First-principles data

Formula  Space group  System  Method  Remark  Result
PdV2Te6  C2/m  sheet, 1 layer  r2SCAN+D3(BJ)  -  average DOS within approximately ±0.2 eV of the Fermi level 0.489 states/eV per atom; degree of spin polarisation around E_F 59.12 %; maximum local spin moment 1.697 μ_B
CuFeSb  -  (11-20) film, about 8 Å thick, with Pd for the outermost Cu  DFT-PBEsol  -  average DOS within approximately ±0.2 eV of the Fermi level 0.652 states/eV per atom; degree of spin polarisation around E_F -23.14 %; maximum local spin moment 2.891 μ_B
CuPtF6  R-3  -  DFT-r2SCAN  -  average DOS within approximately ±0.2 eV of the Fermi level 0.647 states/eV per atom; degree of spin polarisation around E_F -100 %; maximum local spin moment 0.793 μ_B
CaYTeSe  R3m  (11-20) surface, 8.4 Å film  r2SCAN+rVV10  -  average DOS within approximately ±0.2 eV of the Fermi level 0.619 states/eV per atom
Nb2SC MAX phase  P63/mmc  -  DFT-PBEsol  -  average DOS within approximately ±0.2 eV of the Fermi level 0.419 states/eV per atom
Ni2AlP(010) surface  P21/c  5.4 Å slab  r2SCAN+rVV10  doubtful  average DOS within approximately ±0.2 eV of the Fermi level 0.434 states/eV per atom
MgY2Cu2(100) surface  P4/mbm  3.8 Å slab  r2SCAN+SOC  doubtful  average DOS within approximately ±0.2 eV of the Fermi level 0.748 states/eV per atom
Ti2V2C3  C2/m  -  HSE12s  -  average DOS within approximately ±0.2 eV of the Fermi level 0.292 states/eV per atom
Y2Sc3(110) surface  I4/mmm  4.8 Å slab  DFT-HSE06  -  average DOS within approximately ±0.2 eV of the Fermi level 1.443 states/eV per atom
Zr3FeCu  C2/m  -  MS-B86bl  -  average DOS within approximately ±0.2 eV of the Fermi level 0.953 states/eV per atom
In2AsSb(100) surface  P4/nmm  8.5 Å slab  mBEEF  doubtful  average DOS within approximately ±0.2 eV of the Fermi level 0.351 states/eV per atom
Pt3Pd2Zn4(10-10) surface  P-3m1  11.1 Å slab  HISS  -  average DOS within approximately ±0.2 eV of the Fermi level 0.276 states/eV per atom